- ZnTe (F4̄3m), slip by 1/2[1-10] on (111), in the shuffle set, with 10×10²⁰ free holes per cm³: DFT-r2SCAN (remark: not checked against measurements) unstable stacking fault energy (also relaxed sideways) 652 mJ/m², fraction of the slip at the energy's maximum (also relaxed sideways) 0.5
- the reaction CCHC(C)O* → CCHCC* + O* on Ru(10-11): harmonic transition-state theory on RPBE//rev-vdW-DF2 log10 of the forward rate constant in s⁻¹ (200 °C) -2.8, log10 of the forward rate constant in s⁻¹ (300 °C) -0.1, log10 of the forward rate constant in s⁻¹ (400 °C) 1.8, log10 of the backward rate constant in s⁻¹ (300 °C, per site at unit coverages) -1.9